Computed values

Calculations on a neutral P atom interacting with a neutral Cd atom in vacuum (collision: head-on, energy: CM frame, electronic state: lowest found) with scalar-relativistic CCSD(T) (remark: not checked against measurements; less sure, as one determinant describes the pair poorly) yield a r$_{min}$ at 1000 eV of 0.551 angstrom.